{"compound": "the aqueous cleavage of the Ge-Si bond of Ge(SiH3)(OH)2-SiH3 (a cluster model of SiGe) by water", "system": "3 further explicit waters, in pure water, associative path", "method": "ωB97M-V/SMD//B3LYP-D4", "remark": "this method missed its lab check; ωB97M-V's barriers for Ge and SiGe are far above those from measured etch rates", "Gibbs free energy barrier at 25 °C (largest rise from the reactants or any preceding minimum) [kJ mol⁻¹]": 159.4, "log10(k_Eyring/s⁻¹) per bond at 25 °C in pure water": -15.1}
{"compound": "Si–O bond cleavage in Si(OH)₂F-OSiH₃ (a cluster model of SiO₂) by OH⁻ in aqueous solution", "system": "3 further explicit waters, etchant at 1 mol/L, associative path", "method": "PBE0-D3(BJ)/SMD//B3LYP-D4", "remark": "this method missed its lab check", "Gibbs free energy barrier at 25 °C (largest rise from the reactants or any preceding minimum) [kJ mol⁻¹]": 58.6, "lg(k/s⁻¹) per bond from Eyring theory at 25 °C and c(etchant) = 1 mol/L": 2.5}
{"compound": "Zn–O scission by HF₂⁻(aq) in a cluster model of In, Ga, Zn or Sn oxide such as IGZO or ITO (Zn(OH)(H₂O)₂–OZn(OH)(H₂O)₂)", "system": "3 further explicit waters, etchant at 1 mol/L, a path on which the metal first binds the new group", "method": "ωB97M-V/C-PCM//B3LYP-D4", "remark": "this method missed its lab check; the metal has fewer neighbors than in many solids, so may react far more easily than its film; the metal may hold too few waters; ωB97M-V's barriers on metals are below measured ones; forms with a further bridge, which can be much lower, were left out", "ΔG‡(25 °C, largest rise from reactants or any earlier minimum, incl. off-path) [kJ mol⁻¹]": 41.3, "lg(k/s⁻¹) per bond from Eyring theory at 25 °C and c(etchant) = 1 mol/L": 5.6}
{"compound": "Ge–Si bond cleavage in Ge(SiH₃)₂F-SiH₃ (a cluster model of SiGe) by OH⁻ in aqueous solution", "system": "3 further explicit waters, etchant at 1 mol/L, associative path", "method": "PBE0-D3(BJ)/SMD//B3LYP-D4", "remark": "this method missed its lab check; ωB97M-V's barriers for Ge and SiGe are far above those from measured etch rates", "Gibbs free energy barrier at 25 °C (largest rise from the reactants or any preceding minimum) [kJ mol⁻¹]": 117.6, "lg(k/s⁻¹) per bond from Eyring theory at 25 °C and c(etchant) = 1 mol/L": -7.8}
{"compound": "the aqueous cleavage of the Si-N bond of Si(NHSiH3)2(NH2)-NHSiH3 (a cluster model of silicon nitride) by acid hydrolysis with H3O⁺", "system": "3 further explicit waters, etchant at 1 mol/L, associative path", "method": "ωB97M-V/SMD//B3LYP-D4", "remark": "this method missed its lab check; ωB97M-V's Si-N barriers are far below those from measured etch rates", "Gibbs free energy barrier at 25 °C (largest rise from the reactants or any preceding minimum) [kJ mol⁻¹]": 32.9, "lg(k/s⁻¹) per bond from Eyring theory at 25 °C and c(etchant) = 1 mol/L": 7.0, "decimal logarithm of the second-order Eyring rate coefficient per bond in dm³ mol⁻¹ s⁻¹ at 25 °C and infinite dilution": 9.6}
{"compound": "the aqueous oxidation of the Ge-Sn bond of Ge(OH)3-SnH3 (a cluster model of GeSn) by H2O2", "system": "3 further explicit waters, etchant at 1 mol/L, multistep oxidation", "method": "PBE0-D3(BJ)/SMD//B3LYP-D4", "remark": "this method missed its lab check", "Gibbs free energy barrier at 25 °C (largest rise from the reactants or any preceding minimum) [kJ mol⁻¹]": 105.7, "lg(k/s⁻¹) per bond from Eyring theory at 25 °C and c(etchant) = 1 mol/L": -5.7}
{"compound": "the aqueous cleavage of the Hf-O bond of Hf(OH)3-OHf(OH)3 (a cluster model of HfO2) by HF2⁻", "system": "3 further explicit waters, etchant at 1 mol/L, an alternative to the lowest path found, a path on which the metal first binds the new group", "method": "ωB97M-V/SMD//B3LYP-D4", "remark": "this method missed its lab check; the metal has fewer neighbors than in many solids, so may react far more easily than its film; the metal may hold too few waters; ωB97M-V's barriers on metals are below measured ones; forms with a further bridge, which can be much lower, were left out", "Gibbs free energy barrier at 25 °C (largest rise from the reactants or any preceding minimum) [kJ mol⁻¹]": 48.7}
{"compound": "aqueous reaction Si(NH₂)₂F-NHSiH₃ + F⁻ (Si–N cleavage, SiN_x cluster model)", "system": "2 further explicit waters, etchant at 1 mol/L, an alternative to the lowest path found, associative path", "method": "DLPNO-CCSD(T)/CBS//B3LYP-D4 plus ωB97M-V/SMD solvation", "remark": "this method missed its lab check; ωB97M-V's Si-N barriers are far below those from measured etch rates", "Gibbs free energy barrier at 25 °C (largest rise from the reactants or any preceding minimum) [kJ mol⁻¹]": 81.8}
{"compound": "attack of two HF molecules in water that cleaves the Si–O bond of SiF₃-OSiH₃ (a molecular model of SiO₂)", "system": "3 further explicit waters, etchant at 1 mol/L, its parts already together, an alternative to the lowest path found, associative path", "method": "PBE0-D3(BJ)/SMD//B3LYP-D4", "remark": "this method missed its lab check", "Gibbs free energy barrier at 25 °C (largest rise from the reactants or any preceding minimum) [kJ mol⁻¹]": 46.0}
{"compound": "Ga–As bond cleavage in Ga(OH)₂(H₂O)-AsH₂ (a cluster model of GaAs) by OH⁻ in aqueous solution", "system": "3 further explicit waters, etchant at 1 mol/L, an alternative to the lowest path found, hydrolysis", "method": "ωB97M-V/SMD//B3LYP-D4", "remark": "this method missed its lab check; the metal has fewer neighbors than in many solids, so may react far more easily than its film; the metal may hold too few waters; ωB97M-V's barriers on metals are below measured ones", "Gibbs free energy barrier at 25 °C (largest rise from the reactants or any preceding minimum) [kJ mol⁻¹]": 117.2}
{"compound": "aqueous oxidation of the Si-Si bond of SiH(OH)-SiH2 in the ring SiH(OH)(SiH2)3 (a cluster model of amorphous silicon) by peracetic acid", "system": "3 further explicit waters, etchant at 1 mol/L, multistep oxidation", "method": "r²SCAN-D4/SMD//B3LYP-D4", "remark": "this method missed its lab check", "Gibbs free energy barrier at 25 °C (largest rise from the reactants or any preceding minimum) [kJ mol⁻¹]": 46.9, "lg(k/s⁻¹) per bond from Eyring theory at 25 °C and c(etchant) = 1 mol/L": 4.6}
{"compound": "HF₂⁻ pathway for Si–O cleavage of the SiO_xN_y model cluster SiF₃-OSi(NH₂)₃ in water", "system": "3 further explicit waters, etchant at 1 mol/L, an alternative to the lowest path found, associative path", "method": "LC-ωPBE-D3(BJ)/SMD//B3LYP-D4", "remark": "this method missed its lab check; rough, as a constrained structure stands in for a saddle", "Gibbs free energy barrier at 25 °C (largest rise from the reactants or any preceding minimum) [kJ mol⁻¹]": 62.8}
{"compound": "aqueous cleavage of the Si-O bond of Si(CH(CH3)2)(OH)2-OSiH3 (a cluster model of a low-k film or a silane's monolayer) by acid hydrolysis with H3O⁺", "system": "3 further explicit waters, etchant at 1 mol/L, associative path", "method": "ωB97M-V/C-PCM//B3LYP-D4", "remark": "this method missed its lab check; probably too high, as the hydronium must stay beside the bond", "Gibbs free energy barrier at 25 °C (largest rise from the reactants or any preceding minimum) [kJ mol⁻¹]": 97.1, "lg(k/s⁻¹) per bond from Eyring theory at 25 °C and c(etchant) = 1 mol/L": -4.2}
{"compound": "attack of HF₂⁻ in water that breaks the Si-Si bond (SiH₂-SiH₂) of cyclic SiH₂(SiH₂)₄ (an a-Si cluster model)", "system": "3 further explicit waters, etchant at 1 mol/L, an alternative to the lowest path found, associative path", "method": "ωB97M-V/SMD//B3LYP-D4", "remark": "this method missed its lab check; rough, as a constrained structure stands in for a saddle", "Gibbs free energy barrier at 25 °C (largest rise from the reactants or any preceding minimum) [kJ mol⁻¹]": 80.3}
{"compound": "the aqueous cleavage of the Ge-O bond of GeH2(GeH3)-OH (a cluster model of germanium) by H2O2 (keeping its O-O bond)", "system": "3 further explicit waters, etchant at 1 mol/L, associative path", "method": "ωB97M-V/C-PCM//B3LYP-D4", "remark": "this method missed its lab check", "Gibbs free energy barrier at 25 °C (largest rise from the reactants or any preceding minimum) [kJ mol⁻¹]": 104.2, "lg(k/s⁻¹) per bond from Eyring theory at 25 °C and c(etchant) = 1 mol/L": -5.5}
{"compound": "HF-mediated hydrolytic cleavage of the Si–F bond of SiH₃-F in water", "system": "3 further explicit waters, etchant at 1 mol/L, an alternative to the lowest path found, associative path", "method": "r²SCAN-D4/SMD//B3LYP-D4", "remark": "this method missed its lab check", "Gibbs free energy barrier at 25 °C (largest rise from the reactants or any preceding minimum) [kJ mol⁻¹]": 63.2}
{"compound": "the aqueous cleavage of the Ge-S bond of Ge(OH)3-SGeH3 (a cluster model of sulfur-passivated germanium) by acid hydrolysis with H3O⁺", "system": "3 further explicit waters, etchant at 1 mol/L, an alternative to the lowest path found, associative path", "method": "LC-ωPBE-D3(BJ)/SMD//B3LYP-D4", "remark": "this method missed its lab check; probably too high, as the hydronium must stay beside the bond", "Gibbs free energy barrier at 25 °C (largest rise from the reactants or any preceding minimum) [kJ mol⁻¹]": 104.5}
{"compound": "the aqueous cleavage of the In-O bond of In(OH)2(H2O)-OGa(OH)2(H2O) (a cluster model of an oxide of In, Ga, Zn or Sn, such as IGZO or ITO) by HF with H3O⁺", "system": "3 further explicit waters, etchant at 1 mol/L, its parts already together, an alternative to the lowest path found, a path on which the metal first binds the new group", "method": "ωB97M-V/C-PCM//B3LYP-D4", "remark": "this method missed its lab check; the metal has fewer neighbors than in many solids, so may react far more easily than its film; the metal may hold too few waters; ωB97M-V's barriers on metals are below measured ones; forms with a further bridge, which can be much lower, were left out", "Gibbs free energy barrier at 25 °C (largest rise from the reactants or any preceding minimum) [kJ mol⁻¹]": 72.8}
{"compound": "scission of the Si-N bond of Si(NH₂)₂F-NHSiH₃ (a Si3N4 model cluster) by HF₂⁻ in aqueous solution", "system": "6 further explicit waters, etchant at 1 mol/L, associative path", "method": "LC-ωPBE-D3(BJ)/SMD//B3LYP-D4", "remark": "this method missed its lab check; probably overstates the barrier, as another protonated group would leave first; ωB97M-V's Si-N barriers are far below those from measured etch rates", "Gibbs free energy barrier at 25 °C (largest rise from the reactants or any preceding minimum) [kJ mol⁻¹]": 49.8, "lg(k/s⁻¹) per bond from Eyring theory at 25 °C and c(etchant) = 1 mol/L": 4.1}
{"compound": "aqueous Si–N bond cleavage in Si(NH₂)₂F-NHSiH₃ (Si3N4 cluster model) by H2O with the assistance of NH₃", "system": "3 further explicit waters, etchant at 1 mol/L, an alternative to the lowest path found, associative path", "method": "ωB97M-V/C-PCM//B3LYP-D4", "remark": "this method missed its lab check; ωB97M-V's Si-N barriers are far below those from measured etch rates", "Gibbs free energy barrier at 25 °C (largest rise from the reactants or any preceding minimum) [kJ mol⁻¹]": 73.9}
{"compound": "oxidative attack of aqueous HO₂⁻ on the Ge–Si bond of the Ge(SiH₃)(OH)₂–SiH₃ cluster model of SiGe", "system": "no further explicit waters, etchant at 1 mol/L, multistep oxidation", "method": "PBE0-D3(BJ)/SMD//B3LYP-D4", "remark": "this method missed its lab check; with so few waters the separated reactants lie too high, so the etchant seems too reactive; ωB97M-V's barriers for Ge and SiGe are far above those from measured etch rates", "Gibbs free energy barrier at 25 °C (largest rise from the reactants or any preceding minimum) [kJ mol⁻¹]": 33.8, "lg(k/s⁻¹) per bond from Eyring theory at 25 °C and c(etchant) = 1 mol/L": 6.9}
{"compound": "Si–N bond cleavage in Si(OH)₃-NHBH₂ (a cluster model of SiBN) by OH⁻ in aqueous solution", "system": "3 further explicit waters, etchant at 1 mol/L, associative path", "method": "ωB97M-V/C-PCM//B3LYP-D4", "remark": "this method missed its lab check; ωB97M-V's Si-N barriers are far below those from measured etch rates", "Gibbs free energy barrier at 25 °C (largest rise from the reactants or any preceding minimum) [kJ mol⁻¹]": 63.7, "lg(k/s⁻¹) per bond from Eyring theory at 25 °C and c(etchant) = 1 mol/L": 1.6}
{"compound": "aqueous reaction of water with SiF₃-N(SiH₃)₂ (a model cluster for silicon nitride) that breaks the Si–N bond with the help of H₂PO₄⁻", "system": "3 further explicit waters, etchant at 1 mol/L, an alternative to the lowest path found, associative path", "method": "LC-ωPBE-D3(BJ)/SMD//B3LYP-D4", "remark": "this method missed its lab check; ωB97M-V's Si-N barriers are far below those from measured etch rates", "Gibbs free energy barrier at 25 °C (largest rise from the reactants or any preceding minimum) [kJ mol⁻¹]": 64.5}
{"compound": "aqueous germanium–germanium bond oxidation in the GeH₂(OH)–GeH₃ cluster model of Ge with HO₂⁻ as the oxidant", "system": "3 further explicit waters, etchant at 1 mol/L, one-step oxidation", "method": "PBE0-D3(BJ)/SMD//B3LYP-D4", "remark": "this method missed its lab check; ωB97M-V's barriers for Ge and SiGe are far above those from measured etch rates", "Gibbs free energy barrier at 25 °C (largest rise from the reactants or any preceding minimum) [kJ mol⁻¹]": 71.8, "lg(k/s⁻¹) per bond from Eyring theory at 25 °C and c(etchant) = 1 mol/L": 0.2}
{"compound": "aqueous Si–N bond cleavage in Si(NH₂)₂(OH)-NH₂ (Si3N4 cluster model) by H2O with the assistance of H₃PO₄", "system": "3 further explicit waters, etchant at 1 mol/L, an alternative to the lowest path found, associative path", "method": "PBE0-D3(BJ)/SMD//B3LYP-D4", "remark": "this method missed its lab check; ωB97M-V's Si-N barriers are far below those from measured etch rates", "Gibbs free energy barrier at 25 °C (largest rise from the reactants or any preceding minimum) [kJ mol⁻¹]": 35.6}
{"compound": "reaction in which the F⁻ anion, accompanied by the NH₄⁺ cation, splits the Si–C bond of Si(OH)₃–CH₃ (a cluster model of a low-dielectric-constant organosilicate) in water", "system": "3 further explicit waters, etchant at 1 mol/L, its parts already together, associative path", "method": "r²SCAN-D4/SMD//B3LYP-D4", "remark": "this method missed its lab check", "Gibbs free energy barrier at 25 °C (largest rise from the reactants or any preceding minimum) [kJ mol⁻¹]": 149.0, "log10 of the reaction rate per bond in 1/s from the Eyring equation at 25 °C with the preassociated etchant complex at 1 M": -13.3}
{"compound": "aqueous cleavage of the Si-O bond of Si(CH3)3-OSi(OH)3 (a cluster model of a silylated oxide or low-k film) by HO2⁻ (keeping its O-O bond)", "system": "3 further explicit waters, etchant at 1 mol/L, associative path", "method": "LC-ωPBE-D3(BJ)/SMD//B3LYP-D4", "remark": "this method missed its lab check", "Gibbs free energy barrier at 25 °C (largest rise from the reactants or any preceding minimum) [kJ mol⁻¹]": 82.9, "lg(k/s⁻¹) per bond from Eyring theory at 25 °C and c(etchant) = 1 mol/L": -1.7}
{"compound": "Si–Si bond oxidation in Si(SiH₃)F₂-SiH₃ (Si cluster model) by aqueous HO₂⁻", "system": "3 further explicit waters, etchant at 1 mol/L, multistep oxidation", "method": "ωB97M-V/C-PCM//B3LYP-D4", "remark": "this method missed its lab check", "Gibbs free energy barrier at 25 °C (largest rise from the reactants or any preceding minimum) [kJ mol⁻¹]": 31.9, "lg(k/s⁻¹) per bond from Eyring theory at 25 °C and c(etchant) = 1 mol/L": 7.2}
{"compound": "the aqueous cleavage of the Si-N bond of Si(NH2)2F-NHSiH3 (a cluster model of silicon nitride) by HF2⁻ with NH4⁺", "system": "3 further explicit waters, etchant at 1 mol/L, its parts already together, an alternative to the lowest path found, associative path", "method": "r²SCAN-D4/SMD//B3LYP-D4", "remark": "this method missed its lab check; ωB97M-V's Si-N barriers are far below those from measured etch rates", "Gibbs free energy barrier at 25 °C (largest rise from the reactants or any preceding minimum) [kJ mol⁻¹]": 37.5}
{"compound": "the aqueous cleavage of the Si-O bond of Si(OSiH3)(OH)2-OSiH3 (a cluster model of SiO2) by H3PO4", "system": "3 further explicit waters, etchant at 1 mol/L, associative path", "method": "PBE0-D3(BJ)/SMD//B3LYP-D4", "remark": "this method missed its lab check", "Gibbs free energy barrier at 25 °C (largest rise from the reactants or any preceding minimum) [kJ mol⁻¹]": 63.9, "lg(k/s⁻¹) per bond from Eyring theory at 25 °C and c(etchant) = 1 mol/L": 1.6}
{"compound": "Si-H cleavage by HF₂⁻(aq) in Si(SiH₃)F₂-H (cluster model for Si)", "system": "3 further explicit waters, etchant at 1 mol/L, associative path", "method": "r²SCAN-D4/SMD//B3LYP-D4", "remark": "this method missed its lab check", "Gibbs free energy barrier at 25 °C (largest rise from the reactants or any preceding minimum) [kJ mol⁻¹]": 29.4, "lg(k/s⁻¹) per bond from Eyring theory at 25 °C and c(etchant) = 1 mol/L": 7.6}
{"compound": "Ge-Si bond breaking by F⁻(aq) in SiGe modeled as a GeH₂(OH)-SiH₃ cluster", "system": "3 further explicit waters, etchant at 1 mol/L, an alternative to the lowest path found, direct path with no adduct", "method": "r²SCAN-D4/SMD//B3LYP-D4", "remark": "this method missed its lab check; rough, as a constrained structure stands in for a saddle; ωB97M-V's barriers for Ge and SiGe are far above those from measured etch rates", "Gibbs free energy barrier at 25 °C (largest rise from the reactants or any preceding minimum) [kJ mol⁻¹]": 135.2}